Calculated properties

formula & system & theory & remark & result \\
\hline
cubic RhSi(100)/hexagonal Pt$_{2}$B(0001) stack & - & r2SCAN+rVV10 & - & work of separation per unit area 3.23 J/m2; shortest film–substrate distance 2.32 angstrom; contact potential difference Φ(RhSi) − Φ(Pt$_{2}$B) -0.87 eV \\
monoclinic TaSb$_{2}$(20$\bar{1}$)/cubic PbSe(110) stack & - & r2SCAN+rVV10 & this method failed a lab check: work of separation & work of separation per unit area 0.61 J/m2 \\
Si(111) with a ZrCu$_{5}$ overlayer & - & r2SCAN with HSE06 band edges & this method failed its lab check & Schottky barrier to the conduction band 0.37 eV; Schottky barrier to the valence band 0.74 eV \\
CdTe(001) with an IrSi overlayer & - & r2SCAN with HSE06 band edges & this method failed a lab check: a barrier's change between two contacts on one III–V crystal; this method failed a lab check: a barrier's change between two nitrides or other such compounds on Si or Ge & Schottky barrier to the conduction band 0.21 eV; Schottky barrier to the valence band 1.03 eV \\
β-NaN$_{3}$(01$\bar{1}$2)/cubic ZnS(100) stack & - & r2SCAN+rVV10 & - & work of separation per unit area 0.47 J/m2; shortest film–substrate distance 2.16 angstrom; dipole-induced potential shift at the interface -1.40 eV \\
CdTe(001) with a HfC overlayer & - & r2SCAN with HSE06 band edges & this method failed a lab check: a barrier's change between two contacts on one III–V crystal; this method failed a lab check: a barrier's change between two nitrides or other such compounds on Si or Ge & Schottky barrier to the conduction band 0.64 eV; Schottky barrier to the valence band 0.60 eV \\
Cl as an interstitial at the interface of Ge on Si0.25Ge0.75(001) & 0.79×10¹⁴ per cm² & DFT (r2SCAN) & another sort of site lies lower; the alloy is an ordered stand-in & E(solute at interface) − E(solute in bulk Si$_{0.25}$Ge$_{0.75}$) 0.09 eV; energy of segregation from the germanium interior to the interface -0.18 eV \\
cubic MnS(100) with an orthorhombic Sb$_{2}$Se$_{3}$(101) overlayer & - & r2SCAN+rVV10 with HSE06 band edges & - & valence band step from MnS to Sb$_{2}$Se$_{3}$ -0.82 eV; conduction band step from MnS to Sb$_{2}$Se$_{3}$ -2.30 eV \\
O_i at the Er$_{3}$Si$_{5}$(0001)/Si(111) interface & 1.3 x 10^14 cm^-2 & hybrid DFT (HSE06) & another sort of site lies lower; an idealized interface; the same calculation in r2SCAN failed its lab check & ΔE (main interface site → interstitial site in Si interior) 1.61 eV; energy of an interstitial at the interface relative to the main interface site 0.00 eV; energy change on moving from the main interface site to an interstitial site in the interior of Er$_{3}$Si$_{5}$ 1.07 eV \\
Fd-3m Lu2Sn2O7(110) on P-4m2 AlInAs2(100) [zincblende (110)] & - & r2SCAN+rVV10 with HSE06 band edges & - & valence band step from AlInAs$_{2}$ to Lu$_{2}$Sn$_{2}$O$_{7}$ -2.48 eV; conduction band step from AlInAs$_{2}$ to Lu$_{2}$Sn$_{2}$O$_{7}$ 0.57 eV \\
cubic K$_{2}$SnCl$_{6}$(100) with a cubic BP(100) overlayer & - & r2SCAN+rVV10 with HSE06 band edges & - & valence band step from K$_{2}$SnCl$_{6}$ to BP 2.65 eV; conduction band step from K$_{2}$SnCl$_{6}$ to BP 0.91 eV \\
delafossite PtCoO$_{2}$(01$\bar{1}$2)/orthorhombic PbZrO$_{3}$(001) stack & - & r2SCAN+rVV10 & this method failed a lab check: work of separation & work of separation per unit area 1.98 J/m2 \\
half-Heusler TmNiSb(110)/orthorhombic K$_{2}$S$_{3}$(110) stack & - & r2SCAN+rVV10 & - & work of separation per unit area 1.00 J/m2; shortest film–substrate distance 2.25 angstrom; dipole-induced potential shift at the interface 0.21 eV \\
Cmcm Gd3NbO7(010) on Pca21 ZrO2(100) & - & r2SCAN+rVV10 & - & work of separation per unit area 1.92 J/m2; shortest film–substrate distance 2.09 angstrom; dipole-induced potential shift at the interface 0.09 eV \\
BeIr on a ZrO$_{2}$ substrate & - & r2SCAN with HSE06 band edges & a learned potential made the glass; doubtful & Schottky barrier to the valence band 3.639 eV \\
Mo(110)/Li$_{2}$SiO$_{3}$(100) (lithium metasilicate type) & - & r2SCAN+rVV10 with HSE06 band edges & - & Schottky barrier to the conduction band 2.75 eV \\
4H-SiC–Si$_{2}$Ta$_{2}$O$_{9}$ interface & - & DFT (r2SCAN) & a learned potential made the glass & gate dielectric density 4.570 g/cm^3; ε$_{∞}$ of the gate dielectric 2.940 \\
InSb–Al$_{0.9}$Si$_{0.1}$O$_{1.55}$ interface & - & dielectric-dependent PBE0 & a learned potential made the glass; this method failed its lab check & theoretical E$_{g}$ (insulator) 7.501 eV \\
Im-3m Nb(111) on Fm-3m HfO2(111) & - & r2SCAN+rVV10 with HSE06 band edges & this method failed a lab check: a barrier's change between two metals on one substrate & Schottky barrier to the conduction band 1.32 eV; Schottky barrier to the valence band 4.11 eV \\
crystalline Ta$_{3}$WC$_{4}$ on a ZrO$_{2}$ substrate, interfacial oxygen 4.5 nm⁻² & - & r2SCAN with HSE06 band edges & a learned potential made the glass; doubtful & Schottky barrier to the valence band 2.811 eV \\
InP–In$_{x}$Ga$_{1-x}$As (x = 0.5625) heterointerface, coherently strained to (110)-oriented InP & - & HSE06 with spin–orbit coupling & - & conduction band step from InP to In$_{0.5625}$Ga$_{0.4375}$As -0.321 eV; valence band step from In$_{0.5625}$Ga$_{0.4375}$As to InP -0.455 eV; theoretical E$_{g}$(InP) 1.384 eV; theoretical E$_{g}$(In$_{0.5625}$Ga$_{0.4375}$As) 0.608 eV \\
palmierite-type Sr$_{3}$V$_{2}$O$_{8}$(0001)/hexagonal WSe$_{2}$(0001) stack & - & r2SCAN+rVV10 & - & work of separation per unit area 0.38 J/m2; shortest film–substrate distance 3.32 angstrom; dipole-induced potential shift at the interface -0.45 eV \\
Fdd2 Y3Ge5(001) on Pnma LaYO3(100) & - & r2SCAN+rVV10 & - & shortest film–substrate distance 1.89 angstrom; dipole-induced potential shift at the interface 1.53 eV \\
rhombohedral Sb(0001)/cubic LaAlO$_{3}$(110) stack & - & r2SCAN+rVV10 & this method failed a lab check: work of separation & work of separation per unit area 0.40 J/m2 \\
NiAl(110)/Al$_{2}$O$_{3}$(11$\bar{2}$0) (corundum structure) & - & r2SCAN+rVV10 with HSE06 band edges & - & Schottky barrier to the conduction band 3.33 eV \\
fcc Cu(111)/proustite Ag$_{3}$AsS$_{3}$(11$\bar{2}$0) Schottky contact & - & r2SCAN+rVV10 with HSE06 band edges & this method failed a lab check: a barrier's change between two metals on one substrate & Schottky barrier to the conduction band 0.86 eV; Schottky barrier to the valence band 0.92 eV \\
tetragonal SrAu$_{2}$O$_{4}$(110) with a tetragonal InGaP$_{2}$(100) [zincblende (110)] overlayer & - & r2SCAN+rVV10 with HSE06 band edges & - & valence band step from SrAu$_{2}$O$_{4}$ to InGaP$_{2}$ 1.53 eV; conduction band step from SrAu$_{2}$O$_{4}$ to InGaP$_{2}$ 0.18 eV \\
c-BN(110) with a Hf$_{3}$Si$_{2}$ overlayer & - & r2SCAN with HSE06 band edges & this method failed its lab check & Schottky barrier to the conduction band 2.86 eV; Schottky barrier to the valence band 2.93 eV \\
tetragonal Ga$_{2}$Te$_{5}$(101) with a chalcopyrite MgGeAs$_{2}$(110) overlayer & - & r2SCAN+rVV10 with HSE06 band edges & - & valence band step from Ga$_{2}$Te$_{5}$ to MgGeAs$_{2}$ 0.44 eV; conduction band step from Ga$_{2}$Te$_{5}$ to MgGeAs$_{2}$ 0.46 eV \\
GaN–Zr$_{0.8}$Lu$_{0.2}$O$_{1.9}$ interface & - & DFT (r2SCAN) & a learned potential made the glass & gate dielectric density 6.035 g/cm^3; ε$_{∞}$ of the gate dielectric 4.330 \\
InP(100) with a Pd$_{2}$Ge overlayer & - & r2SCAN with HSE06 band edges & this method failed a lab check: a barrier's change between two contacts on one III–V crystal; this method failed a lab check: a barrier's change between two nitrides or other such compounds on Si or Ge & Schottky barrier to the conduction band 0.45 eV; Schottky barrier to the valence band 0.89 eV \\
orthorhombic BaSiO$_{3}$(001)/chalcopyrite CaGeN$_{2}$(101) stack & - & r2SCAN+rVV10 & - & work of separation per unit area 1.34 J/m2; shortest film–substrate distance 2.29 angstrom; dipole-induced potential shift at the interface -0.12 eV \\